Computed values

TiPdZnAl (F-43m); SevenNet-l3i5 (machine-learned potential); ΔHf: -0.49 eV/atom
C4S6 (P21/c); BEEF-vdW (remark: doubtful: it relaxed to a cell whose proportions differ from the given one's by over 8%); ΔHf: 0.18 eV/atom
Ti3MoC3N (Amm2); HSE06 (remark: doubtful: it includes the strain energy of another functional's geometry); ΔHf: -0.98 eV/atom
MgPtPdAu (Pmmm); PET-OMAD-S (machine-learned potential); ΔHf: -0.53 eV/atom